Computed values

Q: What does r²SCAN give for an O atom (bonded to 1 In and 2 Ga; 2.58 Å from the defect) at an O vacancy holding one H (charge +1; as H on metal; the missing O was bonded to 2 In and 1 Ga; nearest metals Ga at 1.9 Å, In at 2.0 Å, In at 2.4 Å, Ga at 3.3 Å and Zn at 3.4 Å) in a-InGaZnO₄ (cooling rate 3 K/ps) (remark: such values missed their lab check; a learned potential made the glass)?
A: The ¹⁷O quadrupole coupling constant (C_Q) is 5.31 MHz and the ηQ is 0.48.